Calculated properties

Within DFT-PBE, LiAl3 in I4/mmm is found to have an elastic constant C13 of 40.80 GPa, an elastic constant C33 of 101.5 GPa, an elastic constant C44 of 32.43 GPa, a Poisson's ratio (Hill average) of 0.261, a longitudinal speed of sound in a polycrystal of 7.021 km/s and a transverse speed of sound in a polycrystal of 3.993 km/s. Within PBE0@PBE, corundum-type In2O3 in R-3c (+2% biaxial strain in the (0001) plane, other dimensions held) is found to have a calculated band gap of 2.77 eV. When unstrained In2O3 (corundum type, R-3c) is measured, the band gap is 3.0 eV (approximate).